Computed values

AlAsGa2Sb2 (No. 156) / PBEsol / volume: 27 Å³/atom
C4MoW4 (No. 87) / PET-MAD-S 1.6 (machine-learned potential) / bulk modulus: 351 GPa